We ran r²SCAN with HSE06 band edges on interstitial H in Ba2(BO3)Br (space group P-3m1) and found that its (1+/1−) transition level above the valence band is 3.03 eV and its (1+/1−) transition level below the conduction band is 1.85 eV.

When Cu and In on each other's sites in Cu2In2Te3S (space group C2) (charge: 0) is calculated with r²SCAN+rVV10, the site-exchange energy for two neighboring atoms is 0.73 eV.

When Cr and Ir on each other's sites in CrIr3 (space group Pm-3m) (charge: 0) is calculated with r2SCAN, the site-exchange energy for two neighboring atoms is 0.97 eV.

When orthorhombic Ca₂Pb (space group Pnma) is calculated with r²SCAN with HSE06 band edges, the p-type Fermi-level pinning energy relative to the valence band maximum is -1.17 eV and the depth of the n-type pinning level below E_C is -0.56 eV.

When the (Si_Ga–Va_Ga) defect complex in wurtzite GaN (space group P6₃mc) is calculated with r2SCAN, the (1+/0) donor level above the valence band is 0.38 eV, the acceptor ionization energy (0/1−) is 1.00 eV and the (1−/2−) double acceptor level above the valence band is 1.39 eV.

When the (10-10) surface of Na2BaMg(PO4)2 (space group P-3) (ending in half a plane of BaMg over O, from the bulk band edges) is calculated with HSE06, the ionization potential (IP) is 5.86 eV.

When the (Ga_Hf–Ta_Hf) defect complex in monoclinic ordered Hf₀.₅Zr₀.₅O₂ (space group Pc) (modeled as an ordered alloy) is calculated with PBE0, the metastable (2−/3−) triple acceptor level above the valence band is 5.67 eV.

We ran r²SCAN with HSE06 band edges on Oᵢ in tetragonal Sc₂TeO₆ (space group P4₂/mnm) (in the growth environment that most promotes this defect) (remark: further charges may be stable) and found that its formation energy ΔE_f with the Fermi level at the center of the bandgap is 2.92 eV.

We ran HSE06 on Coᵢ in monoclinic WO₃ (space group P2₁/c) and found that its photoluminescence linewidth at 300 K for recombination of a conduction-band electron with the defect in charge state +3 is 0.65 eV.

We ran r²SCAN with HSE06 band edges on Cl_O in cubic Sr₆ZrO₈ (space group Fm3̄m) (Wyckoff position 24e at (0.21, 0, 0)) (remark: further charges may be stable) and found that its number of unpaired electrons per defect of charge +1 is 0.00 and its number of unpaired electrons per defect of charge 0 is 1.

We ran r2SCAN on a self-trapped hole (STH) in orthorhombic W₂O₃(PO₄)₂ (space group Pnma) and found that its trapping energy E_trap is 0.81 eV, its E_t − E_v is 2.18 eV and its energy cost of the lattice distortion is 1.37 eV.

When F_O in monoclinic CaAl₂SiO₆ (space group Cc) (crystallographic site 4a located at 0.37, 0.22, 0.08) is calculated with r²SCAN with HSE06 band edges, the number of unpaired electrons per defect of charge +1 is 0.00, the number of unpaired electrons per defect of charge 0 is 1 and the number of unpaired electrons per defect of charge -1 is 0.00.